DFT results

r2SCAN0 gives Ge1 Hf3 O8 (I-42m, #121) a computed widest gap near the Fermi level of 7.425 eV and a computed gap between filled and empty levels of 7.425 eV.

HISS predicts that As2 In6 N1 P3 (Pm, #6) has a computed widest gap near the Fermi level of 0.226 eV and a computed gap between filled and empty levels of 0.226 eV.

rVV10 predicts that As substituting for S (site 2 of 4) in Bi4 S7 Sn1 (P-3m1, #164) (1 in 21) has a computed widest gap near the Fermi level of 0.212 eV and a computed gap between filled and empty levels of 0.000 eV.

DFT-HSE06 predicts that W substituting for Ta in K4Ta3NbO12 (Im-3m) (1 in 6) has a computed widest gap near the Fermi level of 2.676 eV and a computed gap between filled and empty levels of 0.000 eV.